According to rev-vdW-DF2, adsorbed CHCHCHCHCH on Rh(100) (remark: this method missed its lab check) has a formation energy (against CH4(g) and H2(g)) of 3.69 eV.

At the optB88-vdW//rev-vdW-DF2 level, H atom adsorbed on Mo(321) at a Cl precoverage of 7.2 nm⁻² (slab cell with a surface area of 1.11 nm²) (remark: the same calculation in rev-vdW-DF2 missed its lab check on clean surfaces) shows a formation energy (against H2(g)) of -0.52 eV and a change in adsorption energy from the clean surface (positive if weaker) of 0.23 eV.